At the r²SCAN with semicore states level, an O atom (bonded to 2 Ga and 1 Zn at 1.84 to 1.95 Å) in low-density a-InGaZnO₄ (ρ = 5.24 g/cm³) (quenched structure 4, no defects) (remark: such values missed their lab check; a learned potential made the glass) shows a quadrupole coupling C_Q of ¹⁷O of 5.67 MHz.